According to r²SCAN+rVV10, the reaction Si-Si + NH3 → Si-NH2 + H-Si of one molecule with one Si-Si bond in a-SiC:H (42 at.% H, Si40C44H60) (at one 2.39 Å bond picked for a low transition state, with the attacked Si bonded to 2 C and 2 Si, and the leaving Si to 1 H, 2 C and 1 Si at angles of 98°, 116° and 116° to the bond, at the transition state) (remark: the glass is a bond-switching model) has a Bader charge of the attacked Si of 1.86 e, a Bader charge of the leaving Si of 1.57 e, a Bader charge of the molecule's N of -1.49 e and a Bader charge of the transferred H of 0.44 e.
According to r²SCAN molecular dynamics, the recoil ejection of Cl from the surface of chlorine-modified silicon (100) (starting surface: clean, p(2×2) asymmetric dimers, amount added: 3.4 atoms/nm²) (Cl recoil perpendicular to and away from the surface, outermost site, 1 Cl–Si surface bond, cell area 1.18 nm², 0 K) (remark: this method missed its lab check on differences between elements' cohesive energies) has a threshold recoil energy of 5.05 eV and a ratio of the threshold recoil energy to the frozen-atom removal energy of 1.24.
At the HSE06 level, Hg3Tl in Pm-3m, No. 221 (r²SCAN geometry) shows a ballistic conductance per area (across the (001) plane) of 0.530 ×10¹⁵ S/m², a ballistic conductance per area (across the (110) plane) of 0.531 ×10¹⁵ S/m² and a ballistic conductance per area (across the (111) plane) of 0.539 ×10¹⁵ S/m².
At the PBE0-D3(BJ)//ωB97X-D3(BJ) level, the gas-phase dissociation RuO2I → RuO2 + I (remark: not checked against measurements) shows a bond dissociation energy at 0 K of 2.36 eV.